First-principles data

[PET-OMat-S+D3(BJ) (machine-learned potential)] WMo3Se8 (P-6m2), neutral Se monovacancy (site 4 of 4), 48-atom cell, from the pure elements: formation energy E_f = 3.30 eV